Calculated properties

Q: What does r2SCAN with spin-orbit coupling give for Na₂TlBi (Pmmn, no. 59)?
A: The E_inv (r2SCAN, negative for inverted bands) is 1.03 eV.

Task: estimate the r2SCAN with spin-orbit coupling result for CaTh2CN2 (P-3m1).
Answer: E_inv (r2SCAN, negative for inverted bands) -0.03 eV

Task: estimate the r2SCAN with spin-orbit coupling result for TlOBr (Pmmn, no. 59).
Answer: E_inv (r2SCAN, negative for inverted bands) 1.08 eV

Task: estimate the r2SCAN with spin-orbit coupling result for Cd₂PbAs₂ (P-3m1, no. 164).
Answer: E_inv (r2SCAN, negative for inverted bands) 0.03 eV

Q: What does r2SCAN with spin-orbit coupling give for Ra₃PbO (Pm-3m, no. 221)?
A: The E_inv (r2SCAN, negative for inverted bands) is -0.70 eV.

Q: What does r2SCAN with spin-orbit coupling give for Li₂InSb (Fm-3m, no. 225)?
A: The E_inv (r2SCAN, negative for inverted bands) is -0.62 eV.

Q: What does r2SCAN with spin-orbit coupling give for CsRbSn₂Bi₂ (P-6m2, no. 187)?
A: The E_inv (r2SCAN, negative for inverted bands) is -0.64 eV.

Task: estimate the r2SCAN with spin-orbit coupling result for K₃Cu₃P₂ (R-3m, no. 166).
Answer: E_inv (r2SCAN, negative for inverted bands) 1.46 eV

Q: What does r2SCAN with spin-orbit coupling give for SrCdBi₂ (I4/mmm, no. 139)?
A: The E_inv (r2SCAN, negative for inverted bands) is 0.19 eV.

Q: What does r2SCAN with spin-orbit coupling give for antiperovskite Sr3PbO (Pm-3m)?
A: The E_inv (r2SCAN, negative for inverted bands) is -0.32 eV.

Q: What does r2SCAN with spin-orbit coupling give for skippenite (Bi2TeSe2) (R-3m)?
A: The E_inv (r2SCAN, negative for inverted bands) is 0.08 eV.

Task: estimate the r2SCAN with spin-orbit coupling result for half-Heusler HfIrAs.
Answer: E_inv (r2SCAN, negative for inverted bands) -0.29 eV